Computed values

4H-silicon carbide, defect pair of a vanadium dopant on a Si site and a C self-interstitial, 4H polytype, charge +1, spin 1, on the quasi-cubic site of Si, about C3v symmetry, nucleus: Si with 4 C at 1.85 to 1.96 Å and 1 V at 2.58 Å, 2.58 Å from the atom with the most spin, mean of 3 alike; r²SCAN on HSE06 geometries (remark: the ground state is unsure); net spin on the atom (in its Voronoi cell): 0.021 electrons